DFT-HSE06 predicts that the Mg8PdAu2 (001) surface (Immm) (12.5 Å film) has a density of states within about 0.2 eV of the Fermi energy of 0.327 states/eV per atom.
DFT-PBEsol predicts that a neutral Zn-on-Bi antisite in Ti6ZnBi (Pm-3) (32-atom cell) has a density of states within about 0.4 eV of the Fermi energy of 1.351 states/eV per atom.